{"formula": "LaSeCl (100)", "sg": "Pnma", "case": "7.5 Å film", "xc": "GGA-PBEsol", "surface energy [J/m2]": 0.7}